Simulation summary

* clean Ru(0001), O atom (in MoO2; bonded to Mo) of the adsorbed product of the step MoO2Cl* → MoO2* + Cl* (earlier: MoO2Cl2 dissociates at its bond to Cl), coverage 0.99 per nm²: RPBE ΔSCF on r2SCAN+rVV10 geometries (remark: not checked against measurements; the product may have lower forms) O 1s binding energy shift relative to O bonded to Mo in gas-phase MoO2Cl2 (work function of the adsorbate-free surface added) -4.40 eV